{"compound": "m-zirconium oxide", "system": "oxygen self-interstitial, charge +1, spin 1/2, about C1 symmetry, nucleus: Zr with 7 O at 2.07 to 2.27 Å, 3.25 Å from the atom with the most spin", "method": "PBEsol on HSE06 geometries", "remark": "this charge is never the stable one; the isotropic part is numerically unsure by about 3 MHz; the isotropic part lacks core polarization", "isotropic component of the ⁹¹Zr hyperfine tensor [MHz]": 3.25}